Computed values

Task: estimate the harmonic transition-state theory on r²SCAN+rVV10//rev-vdW-DF2 result for the reaction Cu(hfac)2* + O* → Cu(hfac)* + CF3C(O)2CHC(CF3)O* on Cu(111) (hfac: hexafluoroacetylacetonate) (remark: the same calculation in rev-vdW-DF2 missed its lab check on barriers; only an estimate, as no saddle converged).
Answer: 200 °C forward rate constant per site at unit coverages, log10(k/s⁻¹) 6.5, 300 °C forward rate constant per site at unit coverages, log10(k/s⁻¹) 7.5, 400 °C forward rate constant per site at unit coverages, log10(k/s⁻¹) 8.1 and log10 of the reverse rate constant in s⁻¹ at 300 °C, per site at unit coverages 6.7

Q: What does rev-vdW-DF2 give for H2 adsorbed on Si-terminated PtSi(011) (axes b < a < c) precovered with 5.1 CH3 per nm² (1.58 nm² cell)?
A: The H-H bond length of the adsorbed species is 0.75 Å.

Task: estimate the ωB97M-V/SMD//B3LYP-D4 with no outer waters result for the aqueous equilibrium [Pd(NO3)(H2O)3]⁺ + NO3⁻ ⇌ [Pd(NO3)2(H2O)2] + H2O (ligand, in any protonation state: nitrate) (remark: this method missed its lab check; the method's mean absolute error on like measurements is 9.3 log units).
Answer: log₁₀ K_bind (25 °C) 1.8 and Δ_rG° at 25 °C -10.5 kJ/mol

Q: What does PBEsol at r²SCAN's lattice give for In on Zn's site next to N on O's site in wurtzite ZnO [P63mc] (charge 0, C3v symmetry, local vibrational mode: the highest of 2, mainly a stretch of In-N) (remark: its lab check passed, but had no case like this)?
A: The ω_harm is 626 cm-1.

Q: What does r²SCAN+rVV10 give for the band of the Hf-Cl stretch of Cl bonded to Hf (mixed with the antisymmetric Zr-O stretch of O bonded to Hf and two Zr; one mode per cell) at the reacting site after the step O-H* + HfCl4 → O-HfCl3* + HCl on hydroxylated m-ZrO2(-111) with 4.5 bridging OH/nm² (computational cell 1.3 nm² in area) (remark: the product may have lower forms)?
A: The mean bond length ⟨r⟩ of the stretching bonds is 2.378 Å and the Cartesian interatomic force constant along the bond is 10.7 eV/Å².

Q: What does DFT (r2SCAN) give for Cr substituting for Si in moly disilicide [No. 139]?
A: The QTAIM atomic charge q(Cr) is 0.70 e, the magnetic moment on the Cr atom is 2.85 Bohr magnetons, the relaxation volume ΔV_rel is 3.6 Å^3, the d_min(Cr-Si) is 2.57 Å and the d_min(Cr-Mo) is 2.61 Å.

Q: What does PBEsol ΔSCF on r²SCAN geometries give for Hf on Y's site next to Si on Y's site in cubic Y2O3 [Ia-3] (charge -2, on the Y site with 6 O at 2.25 to 2.33 Å and the Y site with 6 O at 2.28 Å, atom: O with 1 Hf at 1.95 Å and 2 Y at 2.19 to 2.34 Å, 2.0 Å from the defect) (remark: such values missed their lab check)?
A: The E_B(O 1s) − E_B(O 1s, perfect crystal) is -1.09 eV.

Q: What does r²SCAN+rVV10 give for the reaction O-GaMe2* + O → O-GaOMe* + Me (ligand's substitution by a radical; following O-H* + GaMe3 → O-GaMe2* + CH4; the grafted Ga is bonded to one O and one OH of the surface) on OH-terminated β-Ga2O3(010) with 5.8 terminal OH/nm² plus 5.8 bridging OH/nm² (slab model with a 1.37 nm² lateral cell)?
A: The d(Ga–O) at the TS (bond formed) is 2.52 Å, the d(Ga–C) at the TS (bond cleaved) is 2.04 Å and the lower bound on the imaginary vibrational wavenumber of the transition state is 98 cm-1.

Q: What does r²SCAN-D4/SMD//B3LYP-D4 give for the aqueous oxidation of the Si-Si bond of Si(OH)3-SiH2BH3⁻ (a cluster model of boron-doped silicon) by peracetic acid (explicit solvation by 3 further H2O, 1 mol/L etchant, a pathway other than the lowest identified, oxidation proceeding in one step) (remark: this method missed its lab check)?
A: The ΔG‡ at 25 °C (maximum rise in G from the reactants or any prior minimum) is 57.8 kJ/mol.

Task: estimate the harmonic transition-state theory on RPBE//rev-vdW-DF2 result for the reaction Co(Me-amd)2* → Co(CH3NC(CH3)NCH2)(Me-amd)* + H* on Co/Si-terminated CoSi(100) precovered with 6.4 Cl per nm² (1.56 nm² cell, Me-amd: N,N'-dimethylacetamidinate) (remark: the barrier may be far too high, as the path may not begin at the reactant's lowest pose; the surface itself rearranges; the layer rearranges into a higher form than its reference, and a lower one may exist; the barrier may be too low, as DFT didn't follow the whole path; may be too fast, as any rise to the separated fragments isn't counted; the reactant is unbound in this method, so this means little).
Answer: log10 of the forward rate constant in s⁻¹ at 200 °C 2.9, log10 of the forward rate constant in s⁻¹ at 300 °C 4.7 and log10 of the forward rate constant in s⁻¹ at 400 °C 6.0

Task: estimate the r²SCAN+rVV10 result for Pt_3 cluster on the clean RuAl(110) surface (adsorbed without reacting with the surface) (remark: this method missed its lab check; the slab's magnetism may be an artefact).
Answer: E_upright/heaped − E_flat 1.99 eV

Task: estimate the r²SCAN ΔSCF on r²SCAN+rVV10 geometries result for a surface Hf atom (bonded to 6 O, and to O of the adsorbate; 1.5 Å below the adsorbate-free surface's top heavy atom) beside intact adsorbed HCHO on amorphous HfO2 with 6.7 OH per nm² (coverage 0.84 per nm²) (remark: its lab check passed, but had no case like this; one small patch, and a learned potential made the glass; its calibration, in a metal, may not carry over; at best metastable, as a reacted form is lower; a bond of the surface opens; less sure for a transition metal in a compound).
Answer: Hf 4f7/2 core ionization energy (relative to the vacuum level of the surface with no adsorbate, calibrated using one experimental peak) 21.42 eV

Q: What does DD-PBE0 on HSE06 geometries give for a Ti–C defect pair (Ti_Al–C_N) in wurtzite aluminium nitride (charge +1, spin 1/2, about C3v symmetry, nucleus: Ti with 3 N at 1.92 Å and 1 C at 1.97 Å, part of the defect, 1.97 Å from the atom with the most spin) (remark: transition-metal guests' couplings missed their lab check; much of the isotropic part may be the PAW potential's error; the orbital term is left out, and may be large)?
A: The isotropic part of the ⁴⁷Ti hyperfine tensor is -96.0 MHz.

Q: What does ωB97M-V/SMD//B3LYP-D4 give for the first intermediate in the aqueous cleavage of the B-N bond of B(NH2)(OH)-NHB(NH2)2 (a cluster model of boron nitride) by H3PO4 (3 further explicit waters, etchant at 1 mol/L, associative path; at this point: adduct)?
A: The B-N Wiberg bond order (bond to the leaving group) is 0.83, the intrinsic atomic orbital partial charge on the central boron atom is 0.82 e and the IAO-derived partial atomic charge on the N being displaced is -0.84 e.

Q: What does PBEsol on HSE06 geometries give for Ge on C's site next to N on C's site in C [Fd-3m] (charge 0, spin 1/2, about Cs symmetry, nucleus: C with 3 C at 1.49 Å, with the most spin)?
A: The ¹³C Fermi contact term a is 131 MHz, the ¹³C anisotropic hyperfine parameter b (A∥ = a + 2b) is 59.2 MHz and the integrated spin magnetization in the atom's Voronoi volume is 0.495 electrons.

Q: What does r²SCAN on HSE06 geometries give for a H–La defect pair (H_i–La_Zr) in zircon-type ZrSiO4 (charge +1, spin 1/2, about C1 symmetry, nucleus: Si with 4 O at 1.60 to 1.68 Å, 1.68 Å from the atom with the most spin) (remark: this charge is never the stable one)?
A: The integrated spin magnetization in the atom's Voronoi volume is -0.008 electrons.

Task: estimate the DFT (r2SCAN) result for Ta diffusion along the Cu(111)/β-Si3N4(0001) coincidence interface (periodic interface cell with 9:1 surface cells, 0° between the lattices, Si3N4 strain -0.3% × -0.3%) (remark: this method missed its lab check; an idealized interface).
Answer: solute segregation energy from the preferred site in bulk copper (negative for binding) -0.67 eV

Task: estimate the DFT (r2SCAN) result for V_As+H near the interface of Al2O3 and As-terminated In0.5Ga0.5As(001) (1.1 Å into the In0.5Ga0.5As from its upper (001) interface with Al2O3, arsenic-terminated (interface 1)) (remark: one site in one model; one charge is only metastable; the passivant doesn't stay bonded at the defect; its depth differs with its charge; the same calculation in HSE06 missed its lab check).
Answer: E_t − E_v (+4/+2), In0.5Ga0.5As -0.86 eV

Q: What does LAK on r²SCAN geometries give for the nearest metal to an H on metal at an O vacancy holding one H (charge -1; with two electrons trapped on metals) in low-density a-InGaZnO4 (ρ = 5.53 g/cm³) (remark: such values missed their lab check; a learned potential made the glass; most sites may ionize in a larger cell; some sites include a lasting rearrangement of the glass; most sites are probably less stable than at charge +1)?
A: The zinc-67 quadrupolar coupling magnitude C_Q averaged across 8 sites where the atom is zinc is 26.2 MHz, the ⁶⁷Zn NMR quadrupolar coupling magnitude abs(C_Q), lowest of 8 Zn sites is 14.0 MHz, the 8-site maximum of the magnitude of C_Q = eQV_zz/h for Zn-67 where the atom in question is Zn is 46.8 MHz and the ⁶⁷Zn NQCC (C_Q) magnitude scatter (1σ, N = 8 Zn sites) is 11.2 MHz.

Q: What does r²SCAN+rVV10 give for an α-In2Se3-type monolayer of GaInSe2Te (Se-Ga-Te-In-Se from the bottom) (the polar form is the one with its fourfold metal below, uniform polarization reversal at fixed lattice, starting with the fourfold metal below and sixfold above, s is the path length over all atoms) (remark: not checked against measurements; rough, as the gap is nearly or fully closed)?
A: The voltage of the top-side vacuum with respect to the bottom-side vacuum at a path length s of 4.59 Å is 1.02 V.

Q: What does PBEsol on r²SCAN geometries give for an extra Ag atom in borosilicate glass with four B to 15 Si (charge +1, mean over cells) (remark: not checked against measurements; the glass is a bond-switching model)?
A: The energy barrier to migrate 10 Å from the most stable site is 0.39 eV.

Q: What does DFT (r2SCAN) give for an O atom (bonded to 2 In and 1 Ga; 2.36 Å from the defect) at an O vacancy (charge +2; the missing O was bonded to 2 In and 1 Ga; nearest metals Ga at 2.0 Å, In at 2.1 Å, In at 2.5 Å, In at 3.0 Å and In at 3.2 Å) in amorphous In-Ga oxide (In:Ga = 1:2) (remark: not checked against measurements; a learned potential made the glass; without the cell's charged background, about 0.2 eV higher per unit of positive charge; with the core hole its sign may differ)?
A: The O 1s XPS binding energy shift (initial-state approximation) referenced to the mean of all O sites in the defect-free film is -0.33 eV and the initial-state contribution to the O 1s binding energy shift, referenced to the same atom with no defect present is 0.58 eV.

Q: What does transition-state theory on PBEsol give for a single Fe adatom at an A step (with a square microfacet) of Pt(111) (remark: the same calculation in r2SCAN+rVV10 missed its lab check on barriers; the prefactor is assumed, and may be tenfold off)?
A: The exchange-mediated step-descent rate per path, 25 °C is 1.6e+06 s⁻¹, the exchange-mediated step-descent rate per path, 100 °C is 3e+07 s⁻¹, the exchange-mediated step-descent rate per path, 250 °C is 8.3e+08 s⁻¹ and the exchange-mediated step-descent rate per path, 400 °C is 5.3e+09 s⁻¹.

Task: estimate the HSE06 ΔSCF result for an added N atom (bonded to 5 Al at 1.84 to 2.23 Å; 5.4 Å into the amorphous Al2O3 from the interface) at an O vacancy with added N (charge -1; 5.4 Å into the amorphous Al2O3 from the interface) in a stack of a-Al2O3-coated a-InGa3Zn2O8 (remark: atoms' shifts narrowly missed their lab check; one small model of the interface; includes a wider rearrangement of the stack).
Answer: core-level N 1s binding energy (on a scale that puts the mean O 1s line of the amorphous Al2O3 at 531 eV, calibrated to one measured line of each element) 396.30 eV

Q: What does harmonic transition-state theory on r²SCAN+rVV10//rev-vdW-DF2 give for N2H4* → 2 NH2* on Cl-precovered Rh(211) (5.6 Cl/nm²) (slab area 1.07 × 10⁻¹⁴ cm² per cell) (remark: the same calculation in rev-vdW-DF2 missed its lab check on clean surfaces' barriers; the slab's lower magnetic state isn't used)?
A: The log10 of the forward rate constant in s⁻¹ at 200 °C is 6.2, the log10 of the forward rate constant in s⁻¹ at 300 °C is 7.7, the log10 of the forward rate constant in s⁻¹ at 400 °C is 8.7 and the log10 of the reverse rate constant in s⁻¹ at 300 °C, per site at unit coverages is -3.0.

Q: What does RPBE//rev-vdW-DF2 give for the reaction Ru(CO)4* → Ru(CO)3* + CO* on Ru/Si-terminated CsCl-type RuSi(110) precovered with 5.1 Cl per nm² (0.97 nm² cell) (remark: the barrier may be too high, as the path starts above the reactants' lowest state; the saddle has no imaginary mode on a rigid slab; the layer rearranges into a higher form than its reference, and a lower one may exist; the clean surface's value is doubtful)?
A: The transition-state destabilisation relative to the clean surface, both energies referenced to the gas (positive = less stable) is 1.20 eV.

Q: What does r²SCAN+rVV10 give for the band of the bend of NH bonded to three Ti (9 modes per cell) at the reacting site after the step N-H* + MoO2Cl2 → N-MoO2Cl* + HCl on TiN(111) capped by a complete NH layer at the positions of the next N layer (computational cell 0.9 nm² in area) (remark: such values missed their lab check in r2SCAN+rVV10; an idealized termination; the product may have lower forms)?
A: The intensity-weighted mean harmonic frequency is 681 cm-1 and the harmonic wavenumber after deuteration (H → D) is 521 cm-1.

Task: estimate the DFT (r2SCAN) result for a W–Sc defect pair (W_Hf–Sc_Hf) in ordered Hf0.5Zr0.5O2 [No. 7] (ordered alloy, lowest-energy configuration for each charge state) (remark: the supercell may bias an open shell's anisotropy; not checked against measurements).
Answer: lowest eigenvalue of the elastic dipole tensor in charge state -1, with the Fermi level at the VBM (positive for lattice expansion) -4.6 eV, intermediate principal double-force moment of the defect (elastic dipole, positive = expansive), charge -1, Fermi level at the top of the valence band -1.0 eV and P_1 in the -1 charge state for E_F = E_v (elastic dipole principal values ordered P_1 ≥ P_2 ≥ P_3, positive for dilatation of the crystal) -0.1 eV

Q: What does hybrid DFT (HSE06) give for O on C's site next to interstitial H in 4H-SiC [P63mc] (on the quasi-cubic site of C, net spin 0 μB at charge +1 and 1 μB at charge 0, in a metastable form at charge +1) (remark: such values missed their lab check)?
A: The Franck–Condon relaxation energy in charge state +1 after a vertical transition from charge state 0 is 0.45 eV, the Huang–Rhys factor on the q = +1 potential energy surface, starting from the q = 0 structure is 11, the effective phonon frequency ħΩ for charge state +1 in the +1/0 configuration coordinate diagram is 37 meV, the effective phonon frequency ħΩ for charge state 0 in the +1/0 configuration coordinate diagram is 41 meV and the free-to-bound emission linewidth at 0 K (hole capture in charge state 0) is 0.36 eV.

Task: estimate the r²SCAN+rVV10//rev-vdW-DF2 result for the reaction MoH2Cp2(g) + 1/3 NH3(g) → Mo(s) + 1/4 CH2CHCCH(g) + 3 CH3CCH(g) + 1/6 N2(g) (remark: this method missed its lab check, putting depositions too far uphill).
Answer: electronic energy of reaction 4.99 eV, ΔG_rxn (200 °C, each gas at 1 bar) 2.81 eV, ΔG_rxn (300 °C, each gas at 1 bar) 2.38 eV and ΔG_rxn (400 °C, each gas at 1 bar) 1.94 eV

Task: estimate the DFT (r2SCAN) result for tungsten monocarbide [No. 187] (structure type WC, shear plane (10-10), shear direction [0001], other σ_ij = 0).
Answer: change in volume when sheared to 15.1% strain 2.0 % and change in volume when sheared to 17.5% strain 2.7 %

Task: estimate the RPBE//r²SCAN+rVV10 result for the ligand transfer O* + POCl3 → O-POCl2* + Cl*, which hands Cl to a top Si atom (originally bonded to 4 O) on amorphous SiO2 with 1.4 free OH per nm² (1.45 nm² cell) (remark: not checked against measurements; one patch of a glass that a learned potential made; the site is in a strained three-membered ring; the surface is metastable, as it has a lower form).
Answer: adsorption energy of the reactant in the initial state, negative when bound 0.28 eV and energy of the product relative to the separated reactants -0.73 eV